Simulation summary

r²SCAN run on KNa4Cu3F12 in Im-3, #204 finished: E_f = -2.39 eV/atom
r²SCAN run on CoIrSi in P4/nmm finished: Co magnetic moment = 1.40 μ_B, Ir magnetic moment = 0.39 μ_B, Si magnetic moment = -0.05 μ_B
r²SCAN+rVV10 run on NaTlCa2Cl8 in P2/m, #10 finished: Tl–Cl nearest-neighbor distance = 2.57 Å, Ca–Cl nearest-neighbor distance = 2.67 Å, Na–Cl nearest-neighbor distance = 2.71 Å
r²SCAN run on Sr2Ag5Zn12 in R-3m, #166 finished: ε′(633 nm) = -17, imaginary permittivity ε″ at 633 nm = 13
r²SCAN+U run on SrCuTeO5 in C2/c, #15 finished: average Bader volume of Sr = 16.3 Å^3, average Bader volume of Cu = 11.4 Å^3, average Bader volume of Te = 8.5 Å^3, average Bader volume of O = 13.7 Å^3
r²SCAN shifted to the HSE06 gap run on MgHgZn2S4 in I-42m, #121 finished: calculated optical absorption onset relative to E_g = 0.03 eV, direct-transition absorption onset at α = 10 × 10⁴ cm⁻¹ = 3.65 eV, α at 589 nm (direct transitions only) = 0.00 per μm, ideal solar conversion efficiency of a 0.5 micron thick PV cell without phonon-assisted absorption = 8.4 %
r²SCAN+rVV10 run on PdS2O6F2 in P-3 finished: DOS effective mass m_d* of the conduction band = 26 m_e, N_c at 300 K = 3.3e+21 per cm³, separation between the lowest conduction band and the next one of the same spin = 0.00 eV, E_CBM(opposite spin) − E_CBM = 3.09 eV, hole effective mass m_h* = 3.0 m_e, valence-band density-of-states effective mass = 6.5 m_e
r²SCAN run on Sr3MoO6 in P21/c, #14 finished: Mo–O nearest-neighbor distance = 1.92 Å, Sr–O nearest-neighbor distance = 2.42 Å
r²SCAN run on Hf2ZrNbO in P4/mmm, #123 finished: E_f = -1.10 eV/atom
r²SCAN run on Zn3Ga3Sn in P63/mmc finished: (ρλ)_max (worst transport axis) = 12.7 ×10⁻¹⁶ Ω m²
r²SCAN run on LiMgScF6 in P42nm finished: average Bader volume of Li = 3.0 Å^3, average Bader volume of Mg = 4.5 Å^3, average Bader volume of Sc = 8.1 Å^3, average Bader volume of F = 14.4 Å^3
r²SCAN+U+rVV10 shifted to the HSE06 gap run on CeFeCl6 in C2/m, #12 finished: refractive index at 53° from [001] at a wavelength of 589 nm = 0.05, refractive index n along [010] at λ = 589 nm = 2.20, refractive index at 589 nm in a direction 35° from the a axis = 2.27
r²SCAN run on Y2Ga2Al in Immm, #71 finished: N_4d(E_F) of Y in states/(eV·Y atom) = 0.91, N_4s(E_F) of Ga in states/(eV·Ga atom) = 0.033, N_4p(E_F) of Ga in states/(eV·Ga atom) = 0.40, N_3p(E_F) of Al in states/(eV·Al atom) = 0.18
r²SCAN run on PdCrIrO6 in P-31c, #163 finished: net spin moment = 0.11 μB per atom
r²SCAN run on SnCO3 in Pnma finished: average Bader volume of Sn = 22.7 Å^3, average Bader volume of C = 2.9 Å^3, average Bader volume of O = 14.9 Å^3
HSE run on C6H6BrClKNO3S in P21/c, #14 finished: calculated minimum direct band gap = 4.25 eV, bandgap calculated with spin–orbit coupling (SOC) = 4.19 eV